1. germanium-I, S(Ge)-Hᵢ complex, at the experimental lattice parameters, charge state +1, C_3v symmetry: HSE06 hybrid DFT (remark: the cell may be too small) bond length H-Ge (at the defect, 64-site cell, one k-point) 1.520 Å, bond length S-H (at the defect, 64-site cell, one k-point) 2.149 Å